DFT results

formula & system & method & remark & result \\
\hline
bare Cu(111) surface & bis(cyclopentadienyl)nickel adsorbed on a full inhibitor layer of aniline (bound by aniline → C6H6N* + ½ H2; 5.4 per nm²), less one molecule per cell,, 1.48 nm² supercell, gas pressure 10 Pa & transition-state theory on rev-vdW-DF2//r2SCAN+rVV10 & not checked against measurements; with estimated vibrations & log10 of the equilibrium site occupancy (fraction of sites) by the intact molecule at 250 °C, neglecting reactions -8.6 \\
β-Si$_3$N$_4$(0001) surface with 6.0 Cl atoms and 6.0 NH groups per nm² & tricarbonyl(trimethylenemethane)ruthenium adsorbed, surface cell area 1.50 nm² & optB88-vdW//r2SCAN+rVV10 & not checked against measurements & ΔE$_{ads}$ for the molecularly adsorbed state (negative = stable) -0.48 eV \\
alpha-cristobalite SiO$_2$(101) with 4.9 surface OCH$_3$ sites/nm² & RuO4 adsorbed, surface cell area 1.63 nm² & transition-state theory on r2SCAN+rVV10 & not checked against measurements & activation energy for molecular desorption from the Arrhenius equation at 250 °C 0.40 eV; log10(ν$_{des}$ / s⁻¹) for desorption of the intact molecule at 250 °C 15.4; log10(k$_{des}$/s⁻¹) for molecular desorption at 150 °C 10.6; log10(k$_{des}$/s⁻¹) for molecular desorption at 250 °C 11.6; log10(k$_{des}$/s⁻¹) for molecular desorption at 350 °C 12.2; log10(k$_{des}$/s⁻¹) for molecular desorption at 450 °C 12.6 \\
bare TiN(100) & full inhibitor layer of iodoethane (bound by EtI → C2H5* + I*), 1.78 nm² cell, 1.7 molecules per nm² & optB88-vdW//r2SCAN+rVV10 & r2SCAN+rVV10 missed its lab check on layers' densities and losses; its electronic state is in doubt & reaction energy per molecule, averaged over the layer -1.90 eV \\
pristine Cu(111) against a methylated amorphous SiO$_2$ model of SiOCH bearing 2.8 Si-CH$_3$ and 1.4 OH groups per nm² & initial uptake of tris(tert-butoxy)(hydroxy)silane with no inhibitor, gas-phase precursor at a pressure of 10 Pa & transition-state theory on optB88-vdW//r2SCAN+rVV10 (no better than guessing on published processes) & r2SCAN+rVV10 missed its lab check on sticking probabilities; first steps on ideal surfaces, not a film's selectivity; one patch of a glass that a learned potential made; the slab may have a lower form; this approach missed its lab check on selectivity & log10[uptake rate on Cu(111) / uptake rate on SiOCH] at 150 °C 4.4; log10[uptake rate on Cu(111) / uptake rate on SiOCH] at 250 °C 4.1; log10[uptake rate on Cu(111) / uptake rate on SiOCH] at 350 °C 3.8 \\
(0001) surface of wurtzite CoO bearing 5.7 bridging OH groups per square nanometre, representing cobalt native oxide & reaction O-H* + HfCp(NMe2)3 → O-Hf(NMe2)3* + CpH (HfCp(NMe2)3 = (cyclopentadienyl)tris(dimethylamido)hafnium), 1.40 nm² supercell, gas pressure 10 Pa & transition-state theory on rev-vdW-DF2//r2SCAN+rVV10 & this method missed its lab check on sticking probabilities; a higher saddle may lie on the way; a lower path may exist; includes a rearrangement of the surface; this method nearly closes the oxide's gap; with estimated vibrations & log k (base 10, k in s⁻¹) for the surface reaction from the adsorbed state at 250 °C 5.1 \\
a-Al$_2$O$_3$ with 7.2 F/nm² & bis(ethylcyclopentadienyl)ruthenium adsorbed, surface cell area 1.11 nm² & ωB97M-V//r2SCAN+rVV10 & not checked against measurements; one patch of a glass that a learned potential made; the slab has a lower form & ΔE$_{ads}$ for the molecularly adsorbed state (negative = stable) -1.31 eV \\
bare W(110) surface & reaction [C6H5S]* + HfCl4 → Cl* + [C6H5S]HfCl3* at a full inhibitor layer of benzenethiol (bound by PhSH → C6H5S* + ½ H2; 2.0 per nm²), less one molecule per cell,, 1.48 nm² supercell, gas pressure 10 Pa & transition-state theory on rev-vdW-DF2//r2SCAN+rVV10 & not checked against measurements; a higher saddle may lie on the way; the product can fall back, so it assumes a further step that takes 1 s; with estimated vibrations & log10 of the net turnover frequency in s⁻¹ at 150 °C, neglecting competing reactions -8.8; log10 of the net turnover frequency in s⁻¹ at 250 °C, neglecting competing reactions -7.1; log10 of the net turnover frequency in s⁻¹ at 350 °C, neglecting competing reactions -6.0 \\
bare Ru(0001) surface & tricarbonyl(trimethylenemethane)ruthenium adsorbed on a full inhibitor layer of 1,2-ethanedithiol (bound by ethanedithiol → C2H5S2* + ½ H2; 3.2 per nm²), less one molecule per cell,, surface cell area 1.57 nm² & transition-state theory on rev-vdW-DF2//r2SCAN+rVV10 & not checked against measurements; the inhibitors move aside, over an unknown barrier; with estimated vibrations & activation energy for molecular desorption from the Arrhenius equation at 250 °C 2.56 eV; log10(k$_{des}$/s⁻¹) for molecular desorption at 150 °C -12.3; log10(k$_{des}$/s⁻¹) for molecular desorption at 250 °C -6.4; log10(k$_{des}$/s⁻¹) for molecular desorption at 350 °C -2.5 \\
amorphous HfO$_2$ surface with an OH density of 6.7 nm⁻² & reaction O-[C3H7Cl2Si]* + HfCl4 → O-HfCl3* + [C3H7Cl2Si]Cl* at a full inhibitor layer of trichloro(propyl)silane (bound by Si(nPr)Cl3 + H* → SiC3H7Cl2* + HCl; 2.5 per nm²), 1.19 nm² supercell, gas pressure 10 Pa & transition-state theory on r2SCAN+rVV10 & not checked against measurements; an unconfirmed saddle; one patch of a glass that a learned potential made; with estimated vibrations & log10(A / s⁻¹) for the reaction from the adsorbed state at 250 °C 13.1 \\
4H-SiC(0001) surface with one OH group bonded to each topmost Si & reaction O-H* + RuCp2 → O-Ru(C5H5)* + CpH (RuCp2 = bis(cyclopentadienyl)ruthenium), surface cell area 0.98 nm² & HSE06-D3(BJ)//r2SCAN+rVV10 & r2SCAN+rVV10 missed its lab check on barriers; a lower path may exist; on the hexagonally stacked one of this polytype's two terraces & transition-state energy relative to the adsorbed state 3.05 eV; apparent barrier (transition state vs. separated reactants) 2.45 eV \\
amorphous MoO3 with 4.1 OH per nm² (a model of molybdenum's native oxide) & reaction O-H* + Ru(EtCp)2 → O-Ru(EtCp)* + EtCpH (Ru(EtCp)2 = bis(ethylcyclopentadienyl)ruthenium) at a full inhibitor layer of 3-hexyne (bound by hexyne + H* → C6H11*; 2.7 per nm²), less one molecule per cell,, 1.46 nm² cell & r2SCAN+rVV10 & not checked against measurements; an unconfirmed saddle; one patch of a glass that a learned potential made & apparent barrier (transition state vs. separated reactants) 1.26 eV; transition-state energy relative to the adsorbed state 2.06 eV; ΔE$_{TS}$, inhibited minus uninhibited surface, each at its best site 1.39 eV \\